Calculated properties

1. Ni4Au2Si7, (001)-cut slab, about 8 Å thick, with Co for the outermost Ni: DFT-r2SCAN density of states within about 0.2 eV of the Fermi level 0.562 states/eV per atom
2. Hg3Te2Cl2 (I213), I substituting for Te, 1 in 8: DFT (LDA) (remark: doubtful: it includes the strain energy of another functional's geometry) substitution energy 0.27 eV
3. ScNbFeSi2 (C2/m): DFT-PBEsol energy of formation -0.75 eV/atom
4. La6PS5 (C2/m), (010) surface, 18.6 Å film: DFT-r2SCAN calculated band gap 0.00 eV
5. Cs2Cd2OSe2 (C2/m, monoclinic), (010) surface, 8.7 Å film: DFT-PBEsol electron affinity 2.77 eV
6. Sb3AsTe3 (C2/m, monoclinic), neutral tellurium-on-antimony antisite defect (TeSb) (site 3 of 3), 42-atom cell, from the pure elements: DFT (LDA) (remark: doubtful: it includes the strain energy of another functional's geometry) defect formation energy 0.91 eV
7. Sn2OFBr (Cmme, orthorhombic), (110) surface, 10.3 Å film: DFT-r2SCAN calculated smallest direct gap 2.486 eV
8. CrP (P-6m2), S substituting for P, 25% S: v2-sregTM density of states within about 0.4 eV of the Fermi level 0.563 states/eV per atom
9. Y8Sn5Bi (I-4, tetragonal), neutral interstitial hydrogen atom (H_{i}), 28-atom cell: DFT-r2SCAN density of states within about 0.4 eV of the Fermi level 0.551 states/eV per atom
10. Hf2Ti2GeSi7 (C2, monoclinic): DFT-r2SCAN density of states within about 0.4 eV of the Fermi level 0.311 states/eV per atom
11. Cu5Si10Ge2P13 (Cm, monoclinic), close pair: DFT (LDA) (remark: doubtful: it includes the strain energy of another functional's geometry) interaction energy of the pair (negative for attraction) -0.621 eV
12. K6O2Se (P-31m, trigonal), (11-20) surface, 10.3 Å film: DFT (LDA) electron affinity 0.91 eV
13. NpAl4 (Imma, orthorhombic), substitutional indium on the aluminum site (InAl) (11-fold site), 6.25% In: DFT-r2SCAN (remark: not the ground state) density of states within about 0.4 eV of the Fermi level 0.518 states/eV per atom, spin polarisation near the Fermi level 24.93 %, net spin moment of the cell 16.13 μB, largest spin moment on one atom 3.728 μB
14. FeCo3Sn4 (Im-3m, cubic): DFT-PBEsol volume 15.0 Å³/atom
15. Al5S8 (F-43m, cubic), (001) surface, 14.7 Å film: DFT-PBEsol density of states within about 0.2 eV of the Fermi level 0.406 states/eV per atom
16. La2Zr2O5Te2 (I4/mmm, tetragonal), neutral lanthanum-on-zirconium antisite defect (LaZr), 33-atom cell, from the pure elements: DFT-PBEsol defect formation energy 0.35 eV